Calculations on Ag2As (P4/nmm) with DFT (PBEsol) yield a product of resistivity and electron mean free path along the c direction of 13.97 10⁻¹⁶ Ω m².
With r2SCAN meta-GGA, we obtain for GaLuNY2 (P4/mmm) a product of resistivity and electron mean free path along the c direction of 22.53 10⁻¹⁶ Ω m².